Computed values

Within r2SCAN, N incorporated on the O sublattice (next to 4 La) in pyrochlore Ir2La2O7 (1 in 28) is found to have a substitution energy of 4.9 eV.
Within r²SCAN+D3(BJ)-ATM, As incorporated on the N sublattice (site 2 of 3) in monoclinic In4N3P (Pm) (1 in 12) is found to have a substitution energy of 0.4 eV.
Within PBEsol, C incorporated on the Se sublattice (site 1 of 2) in rhombohedral CuPd3Se6 (R3) (1 in 24) is found to have a substitution energy of 3.9 eV.
In incorporated on the Tl sublattice in monoclinic TlHCl2 (P21/m) (1 in 8) was studied in r²SCAN+rVV10, where its substitution energy equals 0.5 eV.
In substituting for Sn (site 6 of 7) in Sn7Si9 (Pmm2) (1 in 14) was studied in PET-MAD-S 1.6 (machine-learned potential), where its substitution energy equals 0.0 eV.
Within GAM, Pb incorporated on the Mg sublattice in tetragonal Pd5YMg2 (I4/mmm) (1 in 8) (remark: doubtful: it includes the strain energy of another functional's geometry) is found to have a substitution energy of 1.0 eV.
Within PBEsol, Zn substituting for Al in Zr2VAl3 (R-3m) (1 in 12) is found to have a substitution energy of 0.3 eV.
Within SCAN+rVV10, Ag incorporated on the Sr sublattice in tetragonal HfSrO3 (1 in 6) (remark: doubtful: it includes the strain energy of another functional's geometry) is found to have a substitution energy of 8.2 eV.
Within r²SCAN+rVV10, Mg incorporated on the Mn sublattice in cubic Ir7Mn4Ge6 (Im-3m) (1 in 8) (remark: not the ground state; doubtful: it includes the strain energy of another functional's geometry) is found to have a substitution energy of -0.4 eV.
Fe substituting for Cu in Ca3Cu2Al7 (C2/m) (1 in 6) was studied in r2SCAN (remark: doubtful), where its substitution energy equals 0.8 eV.
Tl substituting for In in In2SbBi (P-4m2) (1 in 16) was studied in r2SCAN, where its substitution energy equals 0.6 eV.
Be incorporated on the Sn sublattice in rhombohedral SnAu5 (R32) (1 in 4) was studied in HSE06 (remark: doubtful: it includes the strain energy of another functional's geometry), where its substitution energy equals 0.6 eV.